Computed values

Sc3Al2AgSe8 (R3m) was studied in DFT (PBEsol), where its calculated VBM–CBM gap equals 0.21 eV.
Within HISS, Ga2Al2N3P (Cm, No. 8) is found to have an average electron effective mass of 0.27 m0.
Within PET-MAD-S 1.6 (machine-learned potential), Y4Zr4PbSb3 (I4mm) is found to have a polycrystalline shear wave velocity of 2.240 km s⁻¹ and a Debye temperature from elastic constants of 251.1 K.
ordered Mg0.5Hg0.5ThN2 (Pmm2, No. 25) was studied in MACE-MPA-0 (machine-learned potential), where its atomic volume equals 16.7 Å^3/atom.